Simulation summary

Ta₃Te₄ (tantalum telluride) (P6₃/m, no. 176) by r2SCAN+rVV10 => elastic shear modulus 44 GPa, tensile modulus 110 GPa
HfZr₄N₄ (hafnium zirconium nitride) (I4/m, no. 87) by r2SCAN => elastic shear modulus 123 GPa, tensile modulus 311 GPa
Co₃NiSi₈ (cobalt nickel silicide) (Pm-3m, no. 221) by r2SCAN => elastic shear modulus 85 GPa, tensile modulus 223 GPa
Cd6RhO8 (Fm-3m) by r2SCAN => elastic shear modulus 48 GPa, tensile modulus 129 GPa
CrNiAs₂ (chromium nickel arsenide) (P-3m1, no. 164) by r2SCAN => elastic shear modulus 58 GPa, tensile modulus 148 GPa
cubic perovskite barium bismuthate by PBEsol => elastic shear modulus 62 GPa, tensile modulus 158 GPa
Tm2GeTe (R-3m) by r2SCAN+rVV10 => elastic shear modulus 48 GPa, tensile modulus 116 GPa
La₅Pt₂O₁₂ (lanthanum platinum oxide) (C2/m, no. 12) by r2SCAN => elastic shear modulus 53 GPa, tensile modulus 140 GPa
intermetallic Cs₃Au₄ (Immm, no. 71) by r2SCAN => elastic shear modulus 7 GPa, tensile modulus 20 GPa
Sr2Pt4In3 (Cmce) by r2SCAN => elastic shear modulus 29 GPa, tensile modulus 79 GPa
Rb₂Pd₃S₄ (rubidium palladium sulfide) (Fddd, no. 70) by r2SCAN+rVV10 => elastic shear modulus 13 GPa, tensile modulus 34 GPa
Al2VO5 (C2/c) by r2SCAN+U => elastic shear modulus 136 GPa, tensile modulus 341 GPa
rhombohedral BiAlO₃ by r2SCAN+rVV10 => elastic shear modulus 79 GPa, tensile modulus 200 GPa
Ag2BeGeSe4 (I-4) by r2SCAN+rVV10 => elastic shear modulus 15 GPa, tensile modulus 42 GPa
Pt₂Te₃ (platinum telluride) (R-3m, no. 166) by LDA => elastic shear modulus 42 GPa, tensile modulus 107 GPa
Mn5SiB2 (I4/mcm) by r2SCAN => elastic shear modulus 135 GPa, tensile modulus 317 GPa